PBEsol gives the cadmium mercury thallium chloride Cd3HgTl4Cl4 (I-42m) a N(E) within ~0.4 eV of EF of 0.099 states/eV per atom, a highest Γ-point phonon frequency of the simulation cell of 113.3 cm⁻¹ and a formation energy referenced to the P4/nmm phases of HgTlCl and CdTlCl of -4.355 meV atom⁻¹. PBEsol gives Hf8Rh2AgAu intermetallic (I4/mmm) (-3% equibiaxial strain in (110)) a N(E) within ~0.4 eV of EF of 0.607 states/eV per atom, a strain energy per atom of 23.25 meV atom⁻¹ and an average in-plane stress (tensile positive) of -6.571 GPa. vdW-DF-cx gives the molybdenum titanium telluride Mo2TiTe6 (R-3) a N(E) within ~0.4 eV of EF of 0.580 states/eV per atom. PBEsol+SOC gives the cobalt nickel telluride CoNiTe4 (P2/m) a N(E) within ~0.4 eV of EF of 0.501 states/eV per atom.